Simulation summary

| compound | space group | system | theory | surface energy [J/m2] |
|---|---|---|---|---|
| Ta-Co-Pt-Au compound Ta₃Co₂PtAu | Cmmm, no. 65 | (110) slab | DFT (r2SCAN) | 2.21 |